First-principles data

r2SCAN run on AgTmSe₂ in P2₁2₁2₁ finished: electron polaron mass = 1.3 m_e
r2SCAN + spin-orbit coupling run on Co₆Si₂B in P-62m finished: magnetocrystalline anisotropy constant = 0.16 MJ/m³, magnetocrystalline anisotropy (MCA) = 0.015 meV per magnetic atom
r2SCAN+rVV10 run on CuGaI3Br in P1 finished: Cu root mean square displacement (1D RMSD) at 298 K = 0.171 angstrom, Ga root mean square displacement (1D RMSD) at 298 K = 0.137 angstrom, I root mean square displacement (1D RMSD) at 298 K = 0.152 angstrom, Br root mean square displacement (1D RMSD) at 298 K = 0.158 angstrom
r2SCAN run on Cu₂Pd₉Ni in P4/mmm finished: formation energy per atom = -0.03 eV per atom
r2SCAN run on chalcopyrite CuAlSe2 in I-42d (remark: signs depend on the cell's orientation) finished: d14 coefficient for second-harmonic generation = 1.92 pm/V
HSE06 + spin-orbit coupling run on CaAuP in P63/mmc, electrons finished: (S²σ/τ)_max at room temperature subject to abs(S) ≥ 100 μV/K = 11 ×10¹⁰ W/(m K² s)
r2SCAN+rVV10 run on Y₄SiSb₂ in I-42d finished: magnitude of e²qQ/h at the Sb site = 112 MHz, highest Sb NQR frequency = 30.5 MHz
r2SCAN run on SrAl₂O₇B₂ in R-3c, T = 300 K finished: four-phonon scattering as a percentage of all scattering of heat-carrying phonons = 12, percentage contribution of tunneling to thermal conductivity = 17
r2SCAN with HSE06 band edges run on orthorhombic-I HfO₂ in Pbca, scandium at the hafnium position (Sc_Hf), at the allowed chemical potentials that minimize its formation energy finished: energy of formation for net charge +1 with the electron chemical potential at the VBM = 0.74 eV, energy of formation for net charge 0 with the electron chemical potential at the VBM = 1.64 eV, energy of formation for net charge -1 with the electron chemical potential at the VBM = 2.63 eV
r2SCAN run on RhRb₆F₁₂ in P-1 finished: calculated Eg^dir = 0.66 eV
r2SCAN+rVV10 with HSE06 band edges run on orthorhombic BiVO₄ (010)/AlInN₂ (010) [wurtzite (10-10)] heterointerface (remark: this method missed its lab check) finished: conduction-band edge of BiVO₄ above that of AlInN₂ = -0.62 eV
r2SCAN + spin-orbit coupling run on BiSrS₂F in P4/nmm (remark: The undoped crystal's own electrons and holes change the coefficient by 10 μV/K or more up to 10¹⁸ per cm³ at 600 K and up to 10¹⁹ at 900 K, and the second set's often at heavier doping and lower temperature too. Those values, of which some even have their sign reversed, hang on the gap, and on giving electrons and holes the same relaxation time. r2SCAN usually makes a gap too narrow. HSE06 gives these bands a gap of 0.70 eV) finished: σcc/τ at zero doping and T = 300 K = 8.2e-07 ×10¹⁸ per Ω m s, σcc/τ at zero doping and T = 600 K = 0.00015 ×10¹⁸ per Ω m s
r2SCAN + spin-orbit coupling run on Co2Rh5Pt2 in C2/m finished: Pt orbital moment for magnetization along the b axis = 0.041 Bohr magnetons, Co orbital magnetic moment (spin quantization axis along a) = 0.074 Bohr magnetons, Pt orbital magnetic moment (spin quantization axis along a) = 0.056 Bohr magnetons
HSE06 run on SnPtAcO₆ in P-31c finished: highest Pt on-site moment magnitude within atom-centered spheres = 0.42 Bohr magnetons, highest O on-site moment magnitude within atom-centered spheres = 0.17 Bohr magnetons
r2SCAN run on Nb7Ru6B8 in P6/m finished: unscreened plasma energy (minimum over polarisation directions) = 1.71 eV
r2SCAN run on Zn₅AuPt₂ in I4/mmm, 197Au Mössbauer parameters finished: nuclear quadrupole splitting of Au = -1.11 mm/s, electric field gradient Vzz at Au = -10.5 ×10²¹ V/m², EFG asymmetry (Au) = 0.00
r2SCAN + spin-orbit coupling run on Ca₂Ba₃Si₂N₆ in C2/c finished: undoped electrical conductivity over relaxation time along the best-conducting direction at 900 K = 3.9e-05 ×10¹⁸ per Ω m s, second-highest principal conductivity over scattering time at 900 K without doping = 3e-05 ×10¹⁸ per Ω m s, intrinsic conductivity per relaxation time σ/τ at 900 K along the least conductive axis = 1.5e-05 ×10¹⁸ per Ω m s
r2SCAN+rVV10 run on IrRhSr₂Ge₂ in Ibam finished: electric field gradient Vzz at Ir = 5.80 ×10²¹ V/m², EFG asymmetry (Ir) = 0.54, magnitude of e²qQ/h at the Ir site = 114 MHz, highest Ir NQR frequency = 59.9 MHz
r2SCAN+rVV10 and r2SCAN run on GaScSr₂Se₅ in Cmc2₁ finished: h⁺ polaron eff. mass = 1.6 m_e
r2SCAN run on Bi₂FeZr₃Sc₃ in P-62m finished: mean spins by Hirshfeld partitioning (Fe) = 2.25 μB
r2SCAN with HSE06 band edges run on Sr2GaNbO6 in I4/m, Ga on Nb's site, in the growth that favours it most finished: defect formation energy with EF halfway between the VBM and CBM = -0.06 eV
HSE06 run on ZnSi₀.₈₇₅Sn₀.₁₂₅As₂ in I-42d, substitutionally disordered alloy finished: calculated bandgap bowing coefficient b = 0.30 eV
r2SCAN with HSE06 band edges run on Sr3Al3Ge2SbO14 in P321, Ga on Ge's site, in the growth that favours it most (remark: further charges may be stable) finished: defect formation energy with EF halfway between the VBM and CBM = 0.55 eV
HSE06 run on V₂CrO₆ in P-1 finished: calculated Eg^dir = 2.57 eV